First-principles data

HSE06 ΔSCF on r²SCAN+rVV10 geometries gives a C atom (in C2H6GaO; bonded to 2 H, C and Ga) of the adsorbed product of the step O-GaEt2* + H2O → O-GaEt(OH)* + C2H6 (earlier: GaEt3 binds at O-H and loses Et as C2H6) on α-cristobalite SiO2(101) with 4.9 single silanols per nm² (coverage 0.61 per nm²) (remark: its lab check passed, but had no case like this; the product may have lower forms) a C 1s BE (vs. E_vac of the adsorbate-free surface, one-point calibration to experiment) of 290.02 eV.
r²SCAN ΔSCF on r²SCAN+rVV10 geometries predicts that a C atom (in C5H4; bonded to 2 C, and to 3 Ru of the surface) of the adsorbed product of the step C5H5* → C5H4* + H* (earlier: Cp is adsorbed alone) on bare Ru(0001) (coverage 0.99 per nm²) (remark: its lab check passed, but had no case like this; the product may have lower forms) has a C 1s binding energy (referenced to the Fermi level, calibrated to one measured line) of 283.73 eV.